compound, system, functional, remark, BE(S 2p3/2) relative to E_vac of the surface prior to adsorption (single-line experimental calibration) [eV]
"hydroxylated (-111) surface of monoclinic HfO2 (2.3 terminal OH/nm², 2.3 bridging OH/nm², 2.3 H2O/nm²)", "S atom (bonded to H and C, and to Hf of the surface) of intact adsorbed EtSH, adsorbate coverage of 0.76 per nm²", r2SCAN ΔSCF on r2SCAN+rVV10 geometries, "its lab check passed, but had no case like this", 168.71
"bare Si(111), with adatoms and rest atoms (2×2)", "S atom (bonded to H and C, and to Si of the surface) of intact adsorbed EtSH, adsorbate coverage of 0.65 per nm²", r2SCAN ΔSCF on r2SCAN+rVV10 geometries, "its lab check passed, but had no case like this; the real surface's full reconstruction is left out; at best metastable, as a reacted form is lower; less sure, as electrons probably drifted into a level that the hole pulls down", 169.45